Calculated properties

HSE06+D3 run on SbAs3Se6 (space group Pmc21) finished: density = 5.338 g cm⁻³, avg. NN distance rNN = 2.455 Å, unit-cell edge length a = 3.753 Å, lattice parameter b = 11.12 Å, cell length c = 12.22 Å, average distance between Sb and its 3 nearest neighbours = 2.708 Å
r²SCAN run on V2AlGa2 (space group P1) finished: density = 6.247 g cm⁻³, avg. NN distance rNN = 2.602 Å, average distance between Al and its 12 nearest neighbours = 2.760 Å, average distance between Ga and its 12 nearest neighbours = 2.747 Å
r²SCAN run on Cu3Ga8Ge4 (space group C2) finished: density = 6.793 g cm⁻³, avg. NN distance rNN = 2.482 Å, unit-cell edge length a = 10.44 Å, lattice parameter b = 6.027 Å, cell length c = 8.072 Å, angle β between the conventional lattice vectors a and c = 90.01 °
r²SCAN run on Nb4MnFe3 (space group Im-3m) finished: density = 8.513 g cm⁻³, avg. NN distance rNN = 2.660 Å, average distance between Mn and its 8 nearest neighbours = 2.660 Å, average distance between Fe and its 8 nearest neighbours = 2.660 Å
GGA-PBEsol run on Fe6Pd3PtNi4 (space group P1) finished: density = 10.55 g cm⁻³, avg. NN distance rNN = 2.517 Å, unit-cell edge length a = 4.509 Å, lattice parameter b = 6.759 Å, cell length c = 6.841 Å, average distance between Pt and its 12 nearest neighbours = 2.591 Å
r²SCAN run on AgPd3Au2Sn8 (space group Pm) finished: density = 9.353 g cm⁻³, avg. NN distance rNN = 2.759 Å, unit-cell edge length a = 7.638 Å, lattice parameter b = 4.384 Å, cell length c = 9.732 Å, angle β between the conventional lattice vectors a and c = 105.3 °
r²SCAN run on Pd6Cu6In2Sn (space group C2/m) finished: density = 10.29 g cm⁻³, avg. NN distance rNN = 2.624 Å, unit-cell edge length a = 8.494 Å, lattice parameter b = 11.99 Å, cell length c = 6.056 Å, angle β between the conventional lattice vectors a and c = 134.3 °
r²SCAN run on Ir21AlCd2 (space group Immm) finished: density = 20.49 g cm⁻³, avg. NN distance rNN = 2.690 Å, unit-cell edge length a = 5.478 Å, lattice parameter b = 7.725 Å, cell length c = 16.42 Å, average distance between Cd and its 12 nearest neighbours = 2.763 Å
r²SCAN run on chalcopyrite CdSnSb2 finished: density = 5.631 g cm⁻³, avg. NN distance rNN = 2.830 Å, unit-cell edge length a = 6.567 Å, cell length c = 12.98 Å, average distance between Sb and its 4 nearest neighbours = 2.833 Å
r²SCAN+D3(BJ) run on TaPt2S5Te (space group Cm) finished: density = 7.694 g cm⁻³, avg. NN distance rNN = 2.410 Å, unit-cell edge length a = 13.22 Å, lattice parameter b = 3.508 Å, cell length c = 8.289 Å, angle β between the conventional lattice vectors a and c = 105.3 °
r²SCAN run on Sc5BiSb3Te (space group Cmcm) finished: density = 5.951 g cm⁻³, avg. NN distance rNN = 2.937 Å, unit-cell edge length a = 5.914 Å, lattice parameter b = 29.57 Å, cell length c = 5.914 Å, average distance between Bi and its 6 nearest neighbours = 2.966 Å
GGA-PBEsol run on Mo2CoRh5 (space group Amm2) finished: density = 11.85 g cm⁻³, avg. NN distance rNN = 2.627 Å, unit-cell edge length a = 4.276 Å, lattice parameter b = 5.381 Å, cell length c = 9.323 Å, average distance between Co and its 12 nearest neighbours = 2.656 Å
r²SCAN run on TaVCo10Cu4 (space group Cmmm) (remark: doubtful) finished: density = 9.659 g cm⁻³, avg. NN distance rNN = 2.492 Å, unit-cell edge length a = 5.030 Å, lattice parameter b = 14.62 Å, cell length c = 5.028 Å, average distance between V and its 12 nearest neighbours = 2.531 Å
r²SCAN+D3(BJ) run on TiSn2S2Te2Se2 (space group C2/m) finished: density = 5.296 g cm⁻³, avg. NN distance rNN = 2.619 Å, unit-cell edge length a = 14.24 Å, lattice parameter b = 3.701 Å, cell length c = 9.486 Å, angle β between the conventional lattice vectors a and c = 107.0 °
r²SCAN run on Co6BSnPb (space group F-43m) finished: density = 9.925 g cm⁻³, avg. NN distance rNN = 2.163 Å, unit-cell edge length a = 7.731 Å, average distance between Sn and its 12 nearest neighbours = 2.734 Å, average distance between Pb and its 12 nearest neighbours = 2.734 Å
GGA-PBEsol run on Mn4Co8Al2SnSi (space group C2/m) finished: density = 8.077 g cm⁻³, avg. NN distance rNN = 2.400 Å, unit-cell edge length a = 13.31 Å, lattice parameter b = 4.003 Å, cell length c = 6.981 Å, angle β between the conventional lattice vectors a and c = 99.64 °
r²SCAN run on Al2TeS (space group P4/mmm) finished: density = 4.135 g cm⁻³, avg. NN distance rNN = 2.765 Å, average distance between Te and its 6 nearest neighbours = 2.778 Å, average distance between S and its 6 nearest neighbours = 2.778 Å
r²SCAN run on Cu3Sc2AlSiSe8 (space group P-4) finished: density = 4.472 g cm⁻³, avg. NN distance rNN = 2.394 Å, unit-cell edge length a = 5.697 Å, cell length c = 11.07 Å, average distance between Sc and its 4 nearest neighbours = 2.583 Å, average distance between Al and its 4 nearest neighbours = 2.401 Å
GGA-PBEsol run on Sc3CoRh2Pt6 (space group C2/m) finished: density = 14.57 g cm⁻³, avg. NN distance rNN = 2.737 Å, unit-cell edge length a = 9.600 Å, lattice parameter b = 5.513 Å, cell length c = 6.763 Å, angle β between the conventional lattice vectors a and c = 90.35 °
r²SCAN run on FeCu4Se2S2 (space group Fmm2) finished: density = 5.494 g cm⁻³, avg. NN distance rNN = 2.314 Å, unit-cell edge length a = 7.612 Å, lattice parameter b = 7.754 Å, cell length c = 10.90 Å, average distance between S and its 5 nearest neighbours = 2.298 Å
GGA-PBEsol run on YGe2TaO8 (space group I-4m2) finished: density = 6.348 g cm⁻³, avg. NN distance rNN = 1.821 Å, unit-cell edge length a = 6.762 Å, cell length c = 6.213 Å, average distance between Ge and its 4 nearest neighbours = 1.756 Å
r²SCAN run on SnPb3Se2Te2 (space group Imm2) finished: density = 7.517 g cm⁻³, avg. NN distance rNN = 3.032 Å, unit-cell edge length a = 6.335 Å, lattice parameter b = 6.355 Å, cell length c = 12.66 Å, average distance between Pb and its 6 nearest neighbours = 3.177 Å
r²SCAN run on Hf3ZrNi4Ge4 (space group Pm) finished: density = 10.49 g cm⁻³, avg. NN distance rNN = 2.506 Å, unit-cell edge length a = 6.500 Å, lattice parameter b = 3.854 Å, cell length c = 7.276 Å, angle β between the conventional lattice vectors a and c = 90.12 °
HSE run on CsKPdH6 (space group F-43m) finished: density = 2.868 g cm⁻³, avg. NN distance rNN = 1.958 Å, unit-cell edge length a = 8.701 Å, average distance between K and its 12 nearest neighbours = 3.125 Å, average distance between Cs and its 12 nearest neighbours = 3.125 Å
HSE run on Sr2Li2CuAgO4 (space group C2) finished: density = 4.787 g cm⁻³, avg. NN distance rNN = 1.983 Å, unit-cell edge length a = 7.700 Å, lattice parameter b = 7.608 Å, cell length c = 10.06 Å, angle β between the conventional lattice vectors a and c = 89.89 °
r²SCAN run on Ni4Bi2Sb2As3P (space group P1) finished: density = 8.676 g cm⁻³, avg. NN distance rNN = 2.439 Å, unit-cell edge length a = 6.038 Å, lattice parameter b = 6.039 Å, cell length c = 6.048 Å, average distance between As and its 3 nearest neighbours = 2.428 Å
r²SCAN run on Zn5HgTe6 (space group P31m) finished: density = 6.045 g cm⁻³, avg. NN distance rNN = 2.659 Å, unit-cell edge length a = 7.556 Å, cell length c = 7.184 Å, average distance between Zn and its 4 nearest neighbours = 2.652 Å, average distance between Hg and its 4 nearest neighbours = 2.828 Å
r²SCAN run on TiGa3O6 (space group R3) finished: density = 5.854 g cm⁻³, avg. NN distance rNN = 1.940 Å, unit-cell edge length a = 5.047 Å, cell length c = 13.62 Å, average distance between Ga and its 6 nearest neighbours = 2.014 Å, average distance between Ti and its 6 nearest neighbours = 2.054 Å
HSE run on In8AlGaP6Sb4 (space group C2) finished: density = 5.010 g cm⁻³, avg. NN distance rNN = 2.599 Å, unit-cell edge length a = 6.065 Å, lattice parameter b = 30.42 Å, cell length c = 6.066 Å, angle β between the conventional lattice vectors a and c = 90.31 °
r²SCAN run on Fe12ZnInGe2 (space group I4/mmm) finished: density = 8.243 g cm⁻³, avg. NN distance rNN = 2.577 Å, unit-cell edge length a = 5.245 Å, cell length c = 14.58 Å, average distance between Zn and its 12 nearest neighbours = 2.609 Å, average distance between In and its 12 nearest neighbours = 2.650 Å
GGA-PBEsol run on BaSr2Ag12 (space group Fmmm) finished: density = 7.805 g cm⁻³, avg. NN distance rNN = 2.829 Å, unit-cell edge length a = 6.186 Å, lattice parameter b = 11.96 Å, cell length c = 18.49 Å, average distance between Sr and its 16 nearest neighbours = 3.523 Å
HSE run on InAl2GaP3As (space group Pm) finished: density = 3.794 g cm⁻³, avg. NN distance rNN = 2.396 Å, unit-cell edge length a = 6.529 Å, lattice parameter b = 3.966 Å, cell length c = 6.870 Å, angle β between the conventional lattice vectors a and c = 90.03 °